## CsScSe$_2$ in C2/c
r2SCAN results
⟨d$_{NN}$⟩ (Sc site, 4-fold coordination): 2.568 Å

## HfAg in P4/nmm
PBEsol results
mean density of states in a window of roughly ±0.2 eV centred on E$_F$: 0.525 states/eV per atom
average v$_F$: 5.027 10⁵ m/s
G$_{Hill}$: 58.39 GPa
polycrystalline Young's modulus (Hill): 152.8 GPa
C$_{11}$: 179.9 GPa
C$_{12}$: 111.7 GPa

## TaNiCo$_2$ in P4/mmm
PBEsol results
density ρ: 12.72 g/cm3
nearest-neighbor distance averaged over all atoms: 2.531 Å
a: 3.644 Å
c: 3.514 Å
⟨d$_{NN}$⟩ (Ta site, 12-fold coordination): 2.546 Å

## Ni$_4$BiSn$_2$Sb in I4/mmm
r2SCAN+rVV10 results
formation energy: 0.2 eV/atom